Al0.67Sc0.33N (wurtzite), Ga content 33.3% of cation sites, stress-free, one quasi-random Sc16Al16Ga16N48 cell, single domain | r2SCAN+rVV10 (remark: this method missed its lab check) | piezoelectric coefficient d33 16.6 pm/V | piezoelectric coefficient d31 -6.3 pm/V | piezoelectric coefficient d15 -2.9 pm/V | film piezoelectric modulus d33,f under substrate clamping, along c 9.35 pm/V
gas-phase dissociative ionization e⁻ + V(OiPr)2 → V(OiPr) + OiPr⁺ (rearranged) + 2 e⁻ | ωB97M-V//ωB97X-D3(BJ) (remark: not checked against measurements) | thermochemical threshold Eth(0 K) 10.37 eV
amorphous Zr2Al2O7, reaction Al-O + HF → Al-F + H-O of one molecule with one Al-O bond, at one 1.76 Å bond picked for a low product, with the attacked Al bonded to 4 O, and the leaving O to 3 Al at angles of 116° and 141° to the bond | PBE0-D3(BJ) on r2SCAN+rVV10 geometries (remark: the same calculation in r2SCAN+rVV10 missed its lab check on reaction energies; a learned potential made the glass; other bonds change too; the search is unsure in glasses with a metal; the molecule splits at another bond first; the attacked bond doesn't fully break) | reaction energy ΔE referenced to the isolated molecule and the bare glass, negative if favorable -1.17 eV
amorphous WO3 with 4.1 OH per nm² (a model of tungsten's native oxide), reaction O-[C5H13O2Si]* + Hf(NMe2)4 → O-Hf(NMe2)3* + [C5H13O2Si]NMe2 (Hf(NMe2)4 = tetrakis(dimethylamido)hafnium) at a full inhibitor layer of trimethoxy(propyl)silane (bound by Si(nPr)(OMe)3 + H* → SiC5H13O2* + CH4O; 2.0 per nm²), less one molecule per cell,, 1.46 nm² cell, gas at 10 Pa | transition-state theory on rev-vdW-DF2//r2SCAN+rVV10 (remark: not checked against measurements; from a constrained structure, not a true saddle; one patch of a glass that a learned potential made; the separated products may be too high; with estimated vibrations) | log10 of net reaction events per site per second at 150 °C, disregarding competing reactions -16.0 | log10 of net reaction events per site per second at 250 °C, disregarding competing reactions -14.1 | log10 of net reaction events per site per second at 350 °C, disregarding competing reactions -12.7
a free-standing (100) film of 6 cation layers cut from polar orthorhombic (Pca21) ZrO2, polar axis c, 1×2 cell, bare, doped with 1 Sr for Zr and 1 O vacancy per 51 Å² cell, dopants in the second cation layer | r2SCAN on r2SCAN+rVV10 geometries (remark: not checked against measurements; includes a move of the O vacancy to the surface) | solution energy E_sol referenced to NaCl-type SrO and monoclinic ZrO2 0.698 eV per Sr | Δ(E_vac,near − E_vac,far) on doping (faces near to and far from the dopants) -0.20 eV
amorphous oxide of In and Ga in the atomic ratio 1:2, O atom (bonded to 2 In and 2 Ga; to 2 In and 1 Ga without the defect; 3.97 Å from the defect) at interstitial H (charge -1; as a hydroxyl; nearest metals Ga at 2.5 Å, In at 2.6 Å, Ga at 2.7 Å, In at 2.7 Å and In at 3.5 Å) | HSE06 on r2SCAN geometries (remark: such values missed their lab check; a learned potential made the glass; metals trap two of the electrons, and in HSE06 such forms are almost never as stable as charge +1; includes a lasting rearrangement of the glass) | ¹⁷O C_Q 3.65 MHz
uncovered (111) face of CoSi2 with a terminal silicon–cobalt–silicon trilayer, C atom (bonded to 3 H and N; one of 4 alike) of intact adsorbed Hf(NEtMe)4, coverage 0.91 per nm² | r2SCAN ΔSCF on r2SCAN+rVV10 geometries (remark: not checked against measurements) | core-level C 1s binding-energy shift (relative to C bonded to 3 H and N in gaseous Hf(NEtMe)4, after adding the adsorbate-free surface's work function) -0.08 eV | initial-state part of the C 1s shift (relative to C bonded to 3 H and N in gaseous Hf(NEtMe)4, after adding the adsorbate-free surface's work function) 1.94 eV | final-state (screening) part of the C 1s shift (relative to C bonded to 3 H and N in gaseous Hf(NEtMe)4, after adding the adsorbate-free surface's work function) -2.02 eV
the gas-phase dissociation NCl2⁺ → NCl + Cl⁺ | ωB97M-V//ωB97X-D3(BJ) (remark: not checked against measurements) | reaction energy for dissociation at 0 K 4.95 eV